Calculated properties

the La₂Hf₂O₅Se₂ (101) surface [I4/mmm] (d_slab = 12.0 Å) was studied in HSE06, where its electron affinity χ equals 1.80 eV.

Within PBEsol+DMFT, Cu on the Ru site in RuCoNi₂ [P6̄m2] (25% Cu doping) is found to have a max. long-lived d moment (PM state) of 1.058 Bohr magnetons and a highest instantaneous on-site magnetic moment of the d electrons of 1.700 Bohr magnetons.

Within BEEF-vdW, the Fe₈Ga (110) surface [I4/mmm] (d_slab = 17.9 Å) is found to have an electronic DOS in a window of about ±0.2 eV centered on the Fermi energy of 1.016 states/eV per atom, a spin polarization near E_F of -45.98 % and a largest single-site spin moment (m_max) of 2.674 Bohr magnetons.

Cd₂Zn₄STeSe₄ [Cm] was studied in PBEsol, where its m_e* equals 0.08 m_0.

Within PBEsol, the In₂GaAl₂As₅ (010) surface [Imm2] (d_slab = 8.3 Å) is found to have an electron affinity χ of 4.11 eV.

The (11-20) surface of 2H-YCuO2 [P63/mmc] (3.5 Å film) was studied in PBEsol, where its ionization potential equals 4.80 eV.

Ca₂Ag₃AuSi₂S₈ [P2] was studied in r2SCAN0, where its median optical transition energy equals 7.652 eV.

WZnAl₂ [I4̄m2] was studied in PET-MAD-S 1.6 (machine-learned potential) (remark: without LO-TO splitting), where its highest Γ-point phonon frequency equals 359 cm⁻¹.

YAuSi [P6₃/mmc] was studied in PBEsol, where its electronic DOS in a window of about ±0.4 eV centered on the Fermi energy equals 0.454 states/eV per atom.

The (100) surface of PbSe2 [I4/mcm] (9.6 Å film) was studied in HSE06 (remark: doubtful: it includes the strain energy of another functional's geometry), where its surface energy per unit area equals 0.33 J m-2.

Within r2SCAN+rVV10, V₇Co [Im3̄m] is found to have an electronic DOS in a window of about ±0.4 eV centered on the Fermi energy of 1.237 states/eV per atom.

Within AM05, a neutral vacancy on the Al sublattice (site 2 of 2) in Ga₄Al₂PAs₅ [Pm] (24-atom supercell, referenced to the pure elements) (remark: doubtful: it includes the strain energy of another functional's geometry) is found to have a ΔE_f of 3.47 eV.

the Cu₂O (311) surface [Pn3̄m] (d_slab = 3.8 Å) was studied in vdW-DF (remark: doubtful: it includes the strain energy of another functional's geometry), where its surface energy per unit area equals 1.09 J m-2.

Within r2SCAN, a neutral Sc-on-Ir antisite in Sc₅Ir₃ [P6₃/mcm] (supercell of 32 atoms) is found to have a largest host-atom relaxation distance of 0.266 Å.

Ca₃Pt₆PdB₂ [C2/m] was studied in r2SCAN-L, where its electronic DOS in a window of about ±0.4 eV centered on the Fermi energy equals 0.263 states/eV per atom.

Within PBEsol, Mn₃Zn₂Ga₂ [C2/m] is found to have a mean atomic volume of 13.1 Å3/atom.

Tb₂Co₂Al [Immm] was studied in PBEsol (remark: doubtful: a reported test of magnetic order or of stability may not show what is said of it), where its net magnetization equals 2.45 Bohr magnetons per atom.

Al on the Cd site (site 6 of 7) in MgCd₇SSe₇ [P3m1] (1 of 21 replaced) was studied in r2SCAN (remark: doubtful), where its theoretical largest gap near E_F equals 0.976 eV.

Within PBEsol, the La₂PdAl₆ (101̄0) surface [P3̄m1] (d_slab = 5.2 Å) is found to have a work function φ of 2.80 eV.

Within r2SCAN, a neutral vacancy on the Ti sublattice in Ti₆Ir₇Al₁₆ [Fm3̄m] (supercell of 29 atoms) is found to have an electronic DOS in a window of about ±0.4 eV centered on the Fermi energy of 0.522 states/eV per atom.

The (100) surface of Ti2NbAl3 [Cmmm] (9.9 Å film) was studied in PBEsol, where its work function φ equals 4.10 eV.

BeHg₃S₄ [Amm2] was studied in PBEsol, where its maximum phonon frequency at Γ (simulation cell) equals 486.7 cm⁻¹.

Within GAM, a neutral Rh-on-Hf antisite in HfRh₂Zn [Fm3̄m] (supercell of 32 atoms) is found to have an electronic DOS in a window of about ±0.4 eV centered on the Fermi energy of 0.388 states/eV per atom.

CaMgCu [P21/c] was studied in LDA (remark: doubtful: it includes the strain energy of another functional's geometry), where its formation energy from the elements equals -0.11 eV/atom.

Within MS0, the V₂MoCr (110) surface [Fm3̄m] (d_slab = 10.5 Å) is found to have a work function φ of 4.66 eV.

the CoPdNi₄ (112̄0) surface [P3m1] (d_slab = 5.1 Å) was studied in AM05 (remark: doubtful: it includes the strain energy of another functional's geometry), where its surface energy per unit area equals 2.74 J m-2.

Within PBEsol, the Zr₈N₂O (010) surface [C2/m] (d_slab = 11.5 Å) is found to have a surface energy per unit area of 2.21 J m-2.

Within PBEsol, the Fe₃Al₂Si (101̄0) surface [P6₃/mmc] (d_slab = 8.3 Å) is found to have an electronic DOS in a window of about ±0.2 eV centered on the Fermi energy of 0.760 states/eV per atom, a spin polarization near E_F of -40.00 % and a largest single-site spin moment (m_max) of 2.016 Bohr magnetons.

NbCoGe [F4̄3m] was studied in revTPSS, where its mean atomic volume equals 14.9 Å3/atom.

Within r2SCAN, a neutral Pt-on-Ge antisite in Pt₅NiGeSi₂ [C2] (supercell of 36 atoms) is found to have an average displacement of first-nearest-neighbor atoms away from the defect site of 0.069 Å and a largest host-atom relaxation distance of 0.100 Å.

In on the Hf site in Sr₂HfPtO₆ [C2/m] (1 of 4 replaced) was studied in HISS (remark: doubtful), where its total spin magnetic moment of the cell equals 1 Bohr magnetons.

Nd₂BiSb₃O₈I₂ [I4mm] was studied in SevenNet-0 (machine-learned potential), where its formation energy from the elements equals -1.95 eV/atom.